Calculated properties

Calculations on trigonal Ag3 In2 in P-3m1 with PET-OMat-S (machine-learned potential) (remark: without LO-TO splitting) yield a highest-frequency Γ mode without LO–TO splitting of 167 cm^-1.

With LDA+U, we obtain for tetragonal Al3 Au1 Pr1 in I4mm a computed E_gap of 0.00 eV.

Calculations on tetragonal Al2 Ge1 Se1 in I-42d (-2.4% biaxial strain in the (001) plane) with optB88-vdW yield a hole effective mass (harmonic mean over directions) of 0.478 m₀, a strain energy Es of 7.898 meV per atom and an average in-plane stress (tensile positive) of -2.187 GPa.

Calculations on tetragonal Co2 Mn1 Ni1 in I-4m2 with DFT (LDA) yield a volume of 9.9 Å³/atom.

Calculations on tetragonal Pb3 S2 Te4 Zn3 in P4mm (on the lattice of Pb3Cd3S2Te4) with DFT (r2SCAN) yield an average distance from each atom to its closest neighbor of 2.727 Å and a mean first-shell distance ⟨R⟩ for the Zn site of 3.044 Å.

Calculations on monoclinic In4 S2 Se3 in C2/m with DFT (r2SCAN) yield a length of lattice vector a of 13.40 Å, a lattice parameter b of 3.955 Å, a unit-cell parameter c of 9.833 Å, a density of 5.649 g/cm^3, an average distance from each atom to its closest neighbor of 2.718 Å and a β (conventional cell) of 120.9 degrees.

Calculations on tetragonal Ir4 Mg2 Si4 Sr1 in I-42m (at 7.5 GPa) with WC yield a computed E_gap of 0.00 eV.

Calculations on monoclinic C₃H₃BrN₂S₃ in P2₁/m with DFT (LDA) (remark: doubtful) yield a CBM effective mass of 3.75 m₀.

With N12, we obtain for monoclinic As7 Bi1 Te12 in Pm (remark: doubtful: the gap is so narrow that the bands may be crossed or inverted) a computed E_gap of 0.13 eV.

Calculations on triclinic Al3 P4 S12 Sc1 Se4 in P1 with DFT (r2SCAN) yield an enthalpy of formation of -0.71 eV/atom.

Calculations on La2Y3ScS9 in P3m1 with SevenNet-0+D3(BJ) (machine-learned potential) (remark: without LO-TO splitting) yield a highest-frequency Γ mode without LO–TO splitting of 288 cm^-1.

Calculations on rhombohedral C1 Cl6 In4 O1 in R3m with HSE06+D3 yield a computed minimum direct band gap of 2.861 eV.

With mBEEF, we obtain for tetragonal Ag2 Mg1 Se4 Si1 in I-42m a hole effective mass (harmonic mean over directions) of 0.898 m₀.

Calculations on hexagonal Al3 Hf3 Pd1 Rh2 in P-62m (-2% biaxial strain in the (0001) plane) with DFT (r2SCAN) yield a computed E_gap of 0.00 eV.

Calculations on C2I4O2Pt2 in C2/c with evGW@r²SCAN yield a computed E_gap of 3.88 eV.

With DFT (r2SCAN), we obtain for trigonal O8 Pb1 Zn7 in P3m1 (+1.5% biaxial strain in the (0001) plane) a lattice strain perpendicular to the (0001) planes of -1.405 %.

With DFT (r2SCAN), we obtain for orthorhombic Hf2 Si4 Ta1 W4 Zr1 in Amm2 a volume of 15.9 Å³/atom.

Calculations on C28H22O2S4 in P21/c (at 1 GPa) with r²SCAN+D3(BJ) yield a frequency of the lowest Γ-point optical mode (negative values denote imaginary frequencies) of 18.72 cm^-1.

Calculations on ε-ditungsten carbide (+1.6% uniaxial strain along [0001]) with TASK yield an electronic DOS in a window of about ±0.2 eV centered on the Fermi energy of 0.532 states/eV per atom.

Calculations on orthorhombic Ag3 Ba2 Sn3 Sr1 Y3 in Imm2 (+2% biaxial strain in the (100) plane) with hybrid DFT (HSE06) yield a computed E_gap of 0.00 eV.

Calculations on C4H5NO4S in P-1 with MACE-MPA-0+D3(BJ) (machine-learned potential) yield an incompressibility of 20 GPa.

Calculations on trigonal C4 Hf1 Si1 Zr2 in P3m1 (at 2.5 GPa) with hybrid DFT (HSE06) yield a computed minimum direct band gap of 1.665 eV and a hole effective mass (harmonic mean over directions) of 1.073 m₀.

Calculations on trigonal Ag7 In2 in P-3m1 with DFT (r2SCAN) yield a volume of 18.3 Å³/atom.

Calculations on rhombohedral Al6 As5 P1 in R3 with r²SCAN+D3(BJ) (remark: doubtful: it includes the strain energy of another functional's geometry) yield an enthalpy of formation of -0.62 eV/atom.